In$_{2}$O$_{2}$(CO$_{3}$) (Pbam) | HSE06 | calculated energy band gap: 3.48 eV
LaSn$_{2}$Se$_{2}$I$_{3}$ (010) surface (Cmcm) | r²SCAN | surface formation energy: 0.05 J/m^2
Ag2Hg2PdF18 (P-3) | r²SCAN | mass density: 5.39 g/cc | decomposition energy (negative if stable): 17 meV atom⁻¹ | cohesive energy: 2.31 eV per atom
rubidium scandium aluminum fluoride (Rb$_{3}$Sc$_{2}$AlF$_{12}$) (P3$_{1}$) | DD-r2SCANH with spin-orbit coupling | calculated energy band gap: 12.71 eV
titanium ruthenium tin germanide (Ti$_{2}$Ru$_{4}$SnGe) (I4$_{1}$/amd), (102) facet | r2SCAN+rVV10 | surface formation energy: 2.61 J/m^2
lanthanum copper antimonide (La$_{12}$Cu$_{11}$Sb$_{16}$) (P$\bar{4}$), elements: metals | r²SCAN | lowest energy change on exchanging the positions of two dissimilar atoms: 2.85 eV
Al4SbSiTe3 (C2/m, #12) | HSE06 | calculated energy band gap: 1.29 eV
Pd5S2 (C2/c) | r²SCAN | total magnetic moment per atom: 0.00 Bohr magnetons per atom
Bi$_{2}$NiGeO$_{6}$ (R3) | r²SCAN | cell volume per atom: 12.0 Å^3/atom
calcium tantalum oxide (Ca$_{8}$Ta$_{16}$O$_{31}$) (Pm) | r²SCAN | total magnetic moment per atom: 0.00 Bohr magnetons per atom
GeAs$_{2}$O$_{7}$ (Pnn2) | r2SCAN+rVV10 | formation enthalpy: -1.40 eV per atom
MgO (P63/mmc), (20-21) surface | r²SCAN (remark: may be polar) | surface formation energy: 1.82 J/m^2 [observed: MgO (Fm-3m): surface energy = 1.2 J/m² (experimental)]
tungsten iridium silicide (WIrSi) (Pnma) | r²SCAN | total magnetic moment per atom: 0.00 Bohr magnetons per atom
silver copper sulfide (Ag$_{3}$CuS$_{3}$) (P2$_{1}$/m) | r²SCAN | mass density: 4.75 g/cc | decomposition energy (negative if stable): 153 meV atom⁻¹ | cohesive energy: 3.07 eV per atom | density of states at the Fermi energy: 0.54 per eV per atom
Pb$_{2}$TeI$_{2}$ (R$\bar{3}$m) | rev-vdW-DF2 | formation enthalpy: -0.53 eV per atom
LiFe$_{7}$Co$_{16}$Sn$_{7}$P (F$\bar{4}$3m) | r²SCAN | incompressibility: 179 GPa